Computed values

β-Si3N4(0001) with 6.0 NH2 and 6.0 NH per nm², reaction N-WCl4* + N2H4 → N-WCl3(NHNH2)* + HCl (co-reactant's ligand exchange; following N-H* + WCl5 → N-WCl4* + HCl; the grafted W is bonded to one N of the surface; one surface proton has also moved), 1.50 nm² cell; transition-state theory on RPBE//r2SCAN+rVV10 (remark: r2SCAN+rVV10 missed its lab check on barriers; a lower path may exist; this method's largest rise lies between other states); common logarithm of the barrier-crossing frequency per free site, in s⁻¹, from the gas at 1 Torr and 200 °C -4.3; common logarithm of the barrier-crossing frequency per free site, in s⁻¹, from the gas at 1 Torr and 300 °C -3.2; common logarithm of the barrier-crossing frequency per free site, in s⁻¹, from the gas at 1 Torr and 400 °C -2.4; log10 of the rate coefficient in s⁻¹ for crossing the barrier out of the adsorbed state at 100 °C 1.1; log10 of the rate coefficient in s⁻¹ for crossing the barrier out of the adsorbed state at 200 °C 3.7; log10 of the rate coefficient in s⁻¹ for crossing the barrier out of the adsorbed state at 300 °C 5.4
bare c(4×4)β-reconstructed GaAs(001) surface, reaction Sb(CH3)3(g) → Sb(CH3)2* + CH3* (dissociative adsorption) at the two atoms of one dimer (bare As and bare As), middle dimer of the dimer group, 1.28 nm² slab cell; transition-state theory on HSE06-D3(BJ)//r2SCAN+rVV10 (remark: r2SCAN+rVV10 missed its lab check on barriers; one fragment hasn't reached its own site); common logarithm of the barrier-crossing frequency per free site, in s⁻¹, from the gas at 1 Torr and 400 °C -10.7; common logarithm of the barrier-crossing frequency per free site, in s⁻¹, from the gas at 1 Torr and 550 °C -8.2; common logarithm of the barrier-crossing frequency per free site, in s⁻¹, from the gas at 1 Torr and 700 °C -6.5; log10 of the rate coefficient in s⁻¹ for crossing the barrier out of the adsorbed state at 400 °C -4.1; log10 of the rate coefficient in s⁻¹ for crossing the barrier out of the adsorbed state at 550 °C -0.8; log10 of the rate coefficient in s⁻¹ for crossing the barrier out of the adsorbed state at 700 °C 1.5
a-SiO2 with 4.1 F/nm², ligand transfer F* + AlCl3 → Cl* + AlFCl2, which hands Cl to a top Si atom (originally bonded to 3 O and 1 F), A = 1.45 nm² per surface cell; transition-state theory on RPBE//r2SCAN+rVV10 (remark: r2SCAN+rVV10 missed its lab check on barriers; a higher saddle may lie on the way; one patch of a glass that a learned potential made; the surface is metastable, as it has a lower form); log10 of the gas-surface reaction rate per open site in s⁻¹ at 1 Torr and 150 °C, gas phase as the initial state -9.6; log10 of the gas-surface reaction rate per open site in s⁻¹ at 1 Torr and 250 °C, gas phase as the initial state -7.6; log10 of the gas-surface reaction rate per open site in s⁻¹ at 1 Torr and 350 °C, gas phase as the initial state -6.2
2×1-reconstructed clean Si(001), reaction PH3(g) → PH2* + H* (dissociative adsorption) at neighbouring atoms of two dimers in one row (bare Ge and bare Ge), lateral cell area of 2.36 nm²; transition-state theory on r2SCAN+rVV10 (remark: this method missed its lab check on barriers; a state with two lone dangling bonds may have a lower, spin-polarized form); common logarithm of the barrier-crossing frequency per free site, in s⁻¹, from the gas at 1 Torr and 600 °C 4.7; common logarithm of the barrier-crossing frequency per free site, in s⁻¹, from the gas at 1 Torr and 800 °C 4.4; common logarithm of the barrier-crossing frequency per free site, in s⁻¹, from the gas at 1 Torr and 1000 °C 4.1
4H-SiC(000-1) with every top-layer C atom bearing a single F, etch step F(g) → F (on its neighbour Si), with the surface's C-Si parted (the first reaction of F• near the C-Si back bond of (*Si)3CF), A = 0.98 nm² per surface cell; transition-state theory on HSE06-D3(BJ)//r2SCAN+rVV10 with a ωB97M-V cluster correction (remark: r2SCAN+rVV10 missed its lab check on barriers; another bond may react more easily; on the hexagonally stacked one of this polytype's two terraces; semilocal DFT tends to lower or remove radicals' barriers); log10 of the gas-surface reaction rate per open site in s⁻¹ at 1 Torr and 25 °C, gas phase as the initial state 1.0; log10 of the gas-surface reaction rate per open site in s⁻¹ at 1 Torr and 250 °C, gas phase as the initial state 2.4; log10 of the gas-surface reaction rate per open site in s⁻¹ at 1 Torr and 600 °C, gas phase as the initial state 3.3
Ge(111):H (1 H per top Ge), etch step (*Ge)GeF3 + H2O(g) → *GeH + GeF3(OH)(g) (H2O breaking the last Ge-Ge back bond), 1.25 nm² slab model; transition-state theory on r2SCAN+rVV10 (remark: this method missed its lab check on barriers); log10 of the elementary-step rate per free surface site in s⁻¹ from the gas at p = 1 Torr and T = 25 °C -26.2; log10 of the elementary-step rate per free surface site in s⁻¹ from the gas at p = 1 Torr and T = 250 °C -14.0; log10 of the elementary-step rate per free surface site in s⁻¹ from the gas at p = 1 Torr and T = 600 °C -7.3; common logarithm of the rate coefficient in s⁻¹ for crossing the barrier from the adsorbed state at 25 °C -22.0; common logarithm of the rate coefficient in s⁻¹ for crossing the barrier from the adsorbed state at 250 °C -7.4; common logarithm of the rate coefficient in s⁻¹ for crossing the barrier from the adsorbed state at 600 °C 0.4
Si(111)-(2×2) adatom and rest-atom structure, clean, etch step CCl4(g) → CCl3 (on 1 Si) + Cl (on 1 Si) (CCl4 breaking its C-Cl bond), A = 1.54 nm² per surface cell; transition-state theory on r2SCAN+rVV10 (remark: not checked against measurements); log10 of the gas-surface reaction rate per open site in s⁻¹ at 1 Torr and 600 °C, gas phase as the initial state 4.2; log10 of the unimolecular rate constant in s⁻¹ at 25 °C, adsorbed state to transition state 9.2; log10 of the unimolecular rate constant in s⁻¹ at 250 °C, adsorbed state to transition state 10.6; log10 of the unimolecular rate constant in s⁻¹ at 600 °C, adsorbed state to transition state 11.4